Cs2Na3TaO5 (C2/c) by DFT-r2SCAN → E$_{form}$ -2.1 eV atom⁻¹
MgGeO3 (Ibca) by DFT-r2SCAN → effective mass of electrons 0.33 m_e
Tl$_{4}$V$_{2}$O$_{6}$(OH)$_{2}$·H$_{2}$O (C2) by r2SCAN+rVV10 → E$_{form}$ -1.6 eV atom⁻¹
BaAg$_{3}$Sb$_{2}$ (C2/m) by DFT-r2SCAN → magnetic moment 0.0 μB/atom
BiAl(BO3)2 (C2) by r2SCAN+D3 → E$_{form}$ -2.5 eV atom⁻¹
Rb$_{2}$BiInBr$_{6}$ (P$\bar{1}$) by r2SCAN+rVV10 → effective mass of electrons 0.30 m_e
pyrargyrite (Ag3SbS3) (R3c) by DD-r2SCANH with spin-orbit coupling → calculated E$_{g}$ 1.8 eV [expt.: band gap 1.9 eV (approximate)]
Rb$_{3}$Ta$_{3}$V$_{2}$O$_{14}$ (P31m) by DD-r2SCANH with spin-orbit coupling → calculated E$_{g}$ 4.6 eV